Crystal; Space group; Case; Theory; γ_surf [J m⁻²]
orthorhombic Sc2Te(100) surface; Pnma; -; r²SCAN+rVV10; 1.0
C15 Ir2Y(110) surface; -; -; DFT (r2SCAN); 2.2
orthorhombic AlCNSi(010) surface; Pmn21; -; r²SCAN+rVV10; 2.6
tetragonal Cu2InLa2(110) surface; P4/mbm; -; DFT (r2SCAN); 1.1
monoclinic Ge4IrNi3(10-2) surface; Pm; spin polarization neglected; DFT (r2SCAN); 1.7
Ti4NiC2; I4/mmm; (112) surface; DFT (r2SCAN); 1.9
cubic RaF2 (radium fluoride); Fm-3m; (211)-oriented surface; DFT (r2SCAN); 0.5
LaAgSb2; P4/nmm; (111) surface; DFT (r2SCAN); 0.8
TiZnGa2; P4/mmm; (101) surface; r²SCAN+rVV10; 1.8
In7SbSi8O28; C2; (100) surface; DFT (r2SCAN); 1.1
rhombohedral AgSc4Zn3(12-38) surface; R-3m; -; DFT (r2SCAN); 1.5
NbSb7F40; P-1; (-111) surface; r²SCAN+rVV10; 0.1